DFT results

1. wurtzite-type AlN(0001) layer contacted on both sides by grounded IrAl(110) electrodes, 8 cation planes thick, CsCl-type IrAl strained to fit the film, abrupt single-domain model, polarized from bottom to top, with one N moved from the film's outermost layer into the electrode at the bottom interface, one per 83 Å², neutral cell, planes counted from the interface that the polarization points away from: r²SCAN+rVV10 (remark: not checked against measurements; the electrode is strained by up to 5.8%; an electrode reconstructed; the defect may be spread over several sites) LDOS at E_F (cation plane 8) 0.015 per eV per cation